Computed values

optB88-vdW on rev-vdW-DF2 geometries predicts that an ordered monolayer of the phosphonic acid C10H6F17O3P (R-PO(OH)2 → RPO3* + H2, R = 1H,1H,2H,2H-perfluorodecyl) on bare Ag(111) (3.47 molecules per nm², 1 per cell) (remark: not checked against measurements) has a reaction energy per molecule (from the uncoated surface and the gas, negative if favourable) of -1.22 eV.
DD-r2SCAN predicts that the complex formed by a Sc substitutional on Hf and an O vacancy (Sc_Hf–V_O) in ordered Hf₀.₅Zr₀.₅O₂ (Pc) (ordered phase of the alloy, minimum-energy defect configuration at each q) (remark: not checked against measurements) has a relaxation volume (charge 0) of -0.4 Å³.
rev-vdW-DF2 gives an ordered monolayer of the sulfonic acid C6H6O3S (R-SO3H → RSO3* + ½ H2, R = phenyl) on bare Ni(111) substrate (2-molecule cell, 3.85 molecules/nm²) (remark: this kind of calculation missed its lab check; such tilts were far too large) a mean tilt of the tails from the surface normal of 29.5 degrees.
DFT (r2SCAN) predicts that silicon(IV) oxide (P4₁2₁2) (α-cristobalite structure, tension along [110] under uniaxial stress) (remark: the structure may change to another form before the highest stress; past the peak, where the crystal may have given way; past the first instability in r2SCAN) has a strain energy (at 55% tensile strain) of 1347.5 meV/atom.
DFT (r2SCAN) predicts that an O atom (bonded to 1 Ga and 2 Zn; 3.83 Å from the defect) at interstitial H (charge +1; as a hydroxyl; nearest metals Ga at 2.4 Å, Ga at 2.4 Å, Zn at 2.4 Å, Ga at 2.8 Å and Zn at 3.1 Å) in amorphous In-Ga-Zn oxide (In:Ga:Zn = 1:4:1) (remark: not checked against measurements; a learned potential made the glass; without the cell's charged background, about 0.2 eV higher per unit of positive charge; with the core hole its sign may differ) has an initial-state O 1s binding-energy shift (relative to its element's mean in the defect-free film) of -0.25 eV and an initial-state O 1s binding-energy shift (relative to the same atom without the defect) of 0.12 eV.
PBE0-D3(BJ) on r2SCAN+rVV10 geometries gives the reaction Ta-N + H2S → Ta-SH + H-N of one molecule with one Ta-N bond in a-Ta₃N₅ (at one 2.01 Å bond picked for a low transition state and as typical, with the attacked Ta bonded to 5 N, and the leaving N to 3 Ta at angles of 101° and 141° to the bond) (remark: a learned potential made the glass; the molecule falls apart with no barrier; the attacked bond doesn't fully break) a calculated gap of the cell at Γ (in the product) of 3.06 eV.
optB88-vdW//rev-vdW-DF2 predicts that AlH3(N(CH3)3) adsorbed on Al-terminated RuAl(100) precovered with 2.5 Me-amd per nm² (1.61 nm² cell, Me-amd: N,N'-dimethylacetamidinate) (remark: the same calculation in rev-vdW-DF2 missed its lab check on clean surfaces) has an adsorption energy (negative if bound) of -1.67 eV.
hybrid DFT (HSE06) gives V_O defect in the interface region of GeO₂ on Ge(001) (5.1 Å into the amorphous GeO2 from interface 2, total charge 0, reaction: Ge-Ge + HF → Ge-F + H-Ge) (remark: one path at one site in one model; may include a change elsewhere in the stack; not checked against measurements) an energy of the initial state relative to the neutral site alone and HF in the gas of -0.32 eV, an energy of the transition state relative to the neutral site alone and HF in the gas of 0.78 eV and an energy of the final state relative to the neutral site alone and HF in the gas of -1.21 eV.
hybrid DFT (HSE06) gives Pt substituting for P in free-standing puckered monolayer black phosphorus a highest stable charge of 0.00 e and a lowest stable charge of -1 e.
HSE06 on r2SCAN+rVV10 geometries predicts that a 6-layer stack of BN in Ab Bc Ca Ab Ca Bc stacking (sites lettered from the bottom, anions in capitals) (remark: not checked against measurements) has a share of the conduction band minimum on layer 5 from the bottom of 15 % and a share of the conduction band minimum on layer 6 from the bottom of 5 %.
rev-vdW-DF2 predicts that solid W(iPr-amd)(C3H7N)Cl3 (C3H7N has SMILES CC(C)[N-2]) (crystalline molecular solid, P21/c, 8 formula units per primitive unit cell, crystallographic disorder removed in the model) (remark: this method missed its lab check on differences between like compounds; this functional's sublimation energies depend on the pseudopotentials) has a static sublimation energy (no vibrations) of 127.6 kJ/mol, a sublimation enthalpy at 298 K (estimated as the static energy minus 2RT) of 122.6 kJ/mol, an energy to separate the crystal into unrelaxed molecules of 133.8 kJ/mol and an energy change of a free molecule on relaxing from its shape in the crystal of -6.3 kJ/mol.
a mean-field microkinetic model on rev-vdW-DF2 (worse than guessing on published processes) gives thermal ALD of Co on Co(0001) from Co2(CO)8, then CH3CH(CH3)OH (doses: 10 Pa for 2 s then 100 Pa for 10 s, with 5 s purges) (remark: this model missed its lab check; may miss an oxide, with no Hubbard U; the model has no sink for the precursor's carbon, so any that stays limits growth; saturation is unsure, as dense layers rebuild the surface; unlimited, CVD-like growth from an endless supply of gas, with solid C favoured) a net Co growth per cycle (100 °C) of 28 atoms/nm², a net Co growth per cycle (200 °C) of 17000 atoms/nm², a net Co growth per cycle (300 °C) of 170000 atoms/nm² and a net Co growth per cycle (400 °C) of 160000 atoms/nm².
hybrid DFT (HSE06) gives the complex formed by a Ba substitutional on Hf and a W substitutional on Hf (Ba_Hf–W_Hf) in baddeleyite-type hafnium dioxide (charge -1, spin 1/2, about C1 symmetry, nucleus: W with 6 O at 1.76 to 2.11 Å, part of the defect and with the most spin) a net spin on the atom (in its Voronoi cell) of 0.766 electrons, a net s spin on the atom (in its PAW sphere) of 0.045 electrons, a net p spin on the atom (in its PAW sphere) of 0.004 electrons, a net d spin on the atom (in its PAW sphere) of 0.744 electrons and a net f spin on the atom (in its PAW sphere) of 0.001 electrons.
DFT (r2SCAN) predicts that zirconium(III) nitride (Fm3̄m) (strained along the (111) plane normal, no lateral cell relaxation) has a distance between the Zr-N neighbours that the load stretches most (at 0% tensile strain) of 2.293 Å, a distance between the Zr-N neighbours that the load stretches most (at 1.2% tensile strain) of 2.302 Å, a distance between the Zr-N neighbours that the load stretches most (at 3% tensile strain) of 2.316 Å, a distance between the Zr-N neighbours that the load stretches most (at 6% tensile strain) of 2.340 Å, a distance between the Zr-N neighbours that the load stretches most (at 9% tensile strain) of 2.364 Å and a distance between the Zr-N neighbours that the load stretches most (at 12% tensile strain) of 2.388 Å.
TASK predicts that C_O defect near the interface between amorphous HfO₂ and the amorphous InGaZnO₄ beneath it (within non-crystalline InGaZnO₄, 3.7 Å from interface no. 2) (remark: one site in one model; one charge is only metastable; the glass itself may hold the carrier; includes a wider rearrangement of the stack; an unsure charge correction; the same calculation in HSE06 missed its lab check) has a transition level above valence band of amorphous InGaZnO4 (+6/+5) of 3.18 eV.
DFT (r2SCAN) gives Ru substituting for W at the coincidence interface of tetragonal WSi2(110) with Ti-terminated TiN(111) (one solute atom per 0.71 nm², matched at 4:9 surface cells, rotated by 0.2°, TiN strained by 1.2% and 0.4%) (remark: not checked against measurements; an idealized interface, with no sites tried inside the TiN; the conductor would break within itself first) a free-surface segregation energy from a substitutional site in bulk WSi2 (negative if bound) (solute on the WSi2 fracture surface) of -2.24 eV.
ωB97M-V/SMD//B3LYP-D4 with no outer waters gives the aqueous conversion of [Zr(H3SiO4)(OH)2(H2O)3]⁺ (distorted octahedral, singlet, ligand bound by 1 O, protonated at O ×3) to [Zr(H3SiO4)(OH)2(H2O)4]⁺ (pentagonal bipyramidal, singlet, ligand bound by 1 O, protonated at O ×3) (balanced by liquid water; ligand, in any protonation state: silicate) (remark: not checked against measurements) a standard Gibbs energy change at 25 °C of 35.2 kJ/mol.
LAK on r2SCAN geometries gives a Ga atom (neighbours O at 1.80, 1.80 and 1.80 Å; H at 1.68 Å; nearest metal Ga at 3.03 Å; 1.68 Å from the defect) at an O vacancy holding one H (charge +1; as H on metal; the missing O was bonded to 2 Ga and 1 Zn; nearest metals Ga at 1.8 Å, Ga at 1.8 Å, Zn at 2.6 Å, Zn at 3.2 Å and Ga at 3.4 Å) in amorphous mixed oxide of indium, gallium and zinc in the atomic proportions 1:3:6 (remark: such values missed their lab check; a learned potential made the glass) a quadrupole coupling C_Q of ⁷¹Ga of 18.3 MHz and a field-gradient asymmetry η of 0.24.
rev-vdW-DF2 gives the reaction 9 Cu(P(CH3)3)Cp(g) + 7 Al(CH3)3(g) → Cu9Al4(s) + 3 Al(CH3)2Cp(g) + 6 CpH(g) + 9 P(CH3)3(g) + 15/2 C2H4(g) + 9/2 H2(g) (remark: this method missed its lab check, putting depositions too far uphill) an electronic reaction energy of 0.78 eV, a reaction free energy with each gas at 1 bar (200 °C) of -7.50 eV, a reaction free energy with each gas at 1 bar (300 °C) of -8.98 eV and a reaction free energy with each gas at 1 bar (400 °C) of -10.42 eV.
hybrid DFT (HSE06) gives Li on Al's site next to Sc on Al's site in wurtzite AlN (P63mc) (charge 0, spin 1, about Cs symmetry, nucleus: N with 3 Al at 1.88 to 1.91 Å and 1 Li at 2.16 Å, with the most spin, mean of 2 alike) a net p spin on the atom (in its PAW sphere) of 0.480 electrons.
rev-vdW-DF2 gives Pb substitutional at the Mo site of freestanding single-layer 2H-MoS₂ (remark: such values missed their lab check) a transition level above valence band (-1/-2) of 1.82 eV, a transition level below conduction band (-1/-2) of -0.09 eV and a transition level relative to the vacuum level (-1/-2) of -4.34 eV.
optB86b-vdW predicts that 6L WSe₂ (AbA BcB AbA BcB CaC AbA) (stacking sequence read from the bottom up, capital letters denote anions) (remark: not checked against measurements) has a valence band maximum relative to the vacuum above of -5.127 eV and a conduction band minimum relative to the vacuum above of -4.086 eV.
optB86b-vdW on r2SCAN geometries gives Mg diffusing by the vacancy mechanism in niobium disilicide (P6₂22) (substitutional on the Si site, paired with a Si vacancy, chemical potentials limited by the elemental phases or spontaneous vacancy formation, competing compounds neglected) (remark: the same calculation in r2SCAN missed its lab check; diffusion in real samples may be far faster) an activation energy of diffusion with equilibrium vacancies (Nb-rich) of 2.37 eV and an activation energy of diffusion with equilibrium vacancies (Si-rich) of 3.17 eV.
DFT (r2SCAN) gives Na migration by the vacancy mechanism in ZrSi2 (Cmcm) (on Si's site, paired with a vacancy of Si, axes c < a < b, rich limits set by the pure elements or spontaneous vacancies, ignoring other compounds) (remark: this method missed its lab check; diffusion in real samples may be far faster) an activation energy of diffusion with equilibrium vacancies (Zr-rich) of 1.29 eV and an activation energy of diffusion with equilibrium vacancies (Si-rich) of 2.08 eV.
r2SCAN on HSE06 geometries predicts that the complex formed by a Cd substitutional on Ga and an O substitutional on P (Cd_Ga–O_P) in gallium monophosphide (charge -1, spin 1/2, about C3v symmetry, nucleus: Ga with 4 P at 2.36 to 2.37 Å, 3.99 Å from the atom with the most spin, mean of 3 alike) (remark: this charge is never the stable one; probably depends on the cell's size; rough, as it's sensitive to the k-mesh; the isotropic part lacks core polarization; in a test radical the isotropic part was over 25% off the all-electron value) has an isotropic ⁶⁹Ga hyperfine coupling a of 30.6 MHz and an axial ⁶⁹Ga hyperfine coupling b (A∥ = a + 2b) of 1.48 MHz.
rev-vdW-DF2 gives the reaction Ir(acac)(CO)2* + O* → Ir(CH3C(O)CC(CH3)O)(CO)2* + OH* on Ir(211) precovered with 7.7 O per nm² (1.82 nm² cell, acac: acetylacetonate) a C-H distance in the transition state (breaking bond) of 1.37 Å, a H-O distance in the transition state (forming bond) of 1.24 Å, a magnitude of the transition state's imaginary frequency (rigid slab) of 1268 cm-1 and a net Bader charge on the adsorbate in the transition state of -0.66 e.
DFT-PBEsol predicts that the rearranged defect that replaces one Si with C in PdSi (Pnma) (remark: not checked against measurements) has a formation energy relative to that of interstitial C next to a vacancy of Si of -0.90 eV.
DLPNO-CCSD(T)/CBS//B3LYP-D4 plus ωB97M-V/SMD solvation predicts that the aqueous cleavage of the Si-Si bond of Si(NH2)3-SiH3 (a cluster model of silicon-rich nitride) by HF2⁻ (3 further explicit waters, etchant at 1 mol/L, associative path) (remark: this method missed its lab check; the change with temperature is unreliable; probably overstates the barrier, as another protonated group would leave first; a lower path may exist) has a log10 of the Eyring rate per bond in s⁻¹ (80 °C, 1 mol/L of etchant) of 2.4.
r2SCAN on HSE06 geometries gives a Ru substitutional on Ti (Ru_Ti) in rutile titanium(IV) oxide (charge +2, spin 1, about C2 symmetry, nucleus: O with 2 Ti at 1.93 Å and 1 Ru at 2.07 Å, 2.07 Å from the atom with the most spin) a quadrupole coupling eQVzz/h of ¹⁷O of -3.40 MHz and a net spin on the atom (in its Voronoi cell) of 0.018 electrons.
HISS gives V_O in amorphous In-Ga-Zn-O (In:Ga:Zn = 2:1:3 at. ratio) (27 sites able to capture electrons sampled, E_F − E_CBM = 0) (remark: a learned potential made the glass; not checked against measurements) a share of sites whose stable charge is +2 of 52 % and a share of sites whose stable charge is 0 of 48 %.
DD-PBE0 on HSE06 geometries gives Au on Ga's site in zinc-blende GaAs (F-43m) (charge +1, spin 3/2, about C3v symmetry, nucleus: As with 4 Ga at 2.45 to 2.46 Å, 6.19 Å from the atom with the most spin, mean of 6 alike) (remark: the ground state is unsure) a quadrupole coupling eQVzz/h of ⁷⁵As of 9.93 MHz and a net spin on the atom (in its Voronoi cell) of 0.043 electrons.
DFT-PBEsol gives the band of the O-H stretch of hydrogen-bonded OH bonded to two Al (the lower in wavenumber of 2 such; one mode per cell) at the reacting site after the step O-H* + O-HfCl3* → (O)2HfCl2* + HCl (earlier: HfCl4 binds at O-H and loses Cl as HCl) on hydroxylated (0001) surface of α-Al₂O₃ at a bridging OH coverage of 15.3 nm⁻² (1.4 nm² surface cell) (remark: such values missed their lab check in r2SCAN+rVV10; the product may have lower forms) a harmonic wavenumber of 3396 cm-1.